Calculated properties

With HSE06, we obtain for Cu₂ZnAl₂Te₅ in C2 a calculated smallest direct gap of 2.11 eV.
Calculations on Ti₂H₃ in P4₂/nnm with PBE yield a total magnetic moment per atom of 0.00 Bohr magnetons per atom.
Calculations on Li₃B₁₃N₁₄ in P2₁ with r2SCANh yield a calculated E_gap of 2.66 eV.
With r2SCAN, we obtain for Gd₂ThO₂S₃ in I4mm a total magnetic moment per atom of 0.00 Bohr magnetons per atom.
With r2SCAN, we obtain for LaMo₄C₄ in I4/m a mean atomic volume of 13.3 Å³ per atom.
With r2SCAN, we obtain for Li3OsO4 in P21/c a calculated E_gap of 0.81 eV.
When Zr2Al3 (Fdd2) is measured, the density is 4.7 g/cm³ (X-ray density). With r2SCAN, we obtain for Zr₂Al₃ in Fdd2 a crystallographic density D_x of 4.70 g/cm³, a formation energy ΔE_cp relative to the most competing phases of 8 meV atom⁻¹, an E_coh of 5.00 eV atom⁻¹ and an electronic DOS g(E_F) of 0.49 per eV per atom.
With PBE, we obtain for GaMo₄Se₈ in Imm2 a maximum on-site magnetic moment of 0.18 μB, a μ_0M of 0.04 T and an energy by which FM order is favored over the best competing order of 1 meV per magnetic atom.
Calculations on ZrCdZn in P6₃/mmc with PBEsol yield a mean atomic volume of 18.5 Å³ per atom.
Calculations on In₂ZrBr₆ in P4/mnc with PBE yield a mean atomic volume of 34.8 Å³ per atom.
With r2SCAN, we obtain for Na2MnAlH6 in Fm-3m (no spin) a crystallographic density D_x of 2.64 g/cm³ and an E_coh of 2.34 eV atom⁻¹.
With r2SCAN, we obtain for TlNbF6 in R-3 a crystallographic density D_x of 5.27 g/cm³ and an E_coh of 4.82 eV atom⁻¹.
With PBE, we obtain for LiYSe₂ in R-3m a mean atomic volume of 23.3 Å³ per atom.
With r2SCAN, we obtain for TiMoGa in P63/mmc (no spin) a crystallographic density D_x of 7.76 g/cm³, an E_coh of 4.77 eV atom⁻¹ and an electronic DOS g(E_F) of 0.53 per eV per atom.
With r2SCAN with independent particles and HSE06's gap, at 589 nm, we obtain for CaLu2O4 in Fd-3m (gap: HSE06, wavelength: 589, thickness: 500) a n at 589 nm (for ħω < direct E_g) of 1.89 and a Δn at 589 nm (for hν < direct E_g) of 0.000.
With r2SCAN, we obtain for BaAu₂Si₂ in I4/mmm a total magnetic moment per atom of 0.00 Bohr magnetons per atom.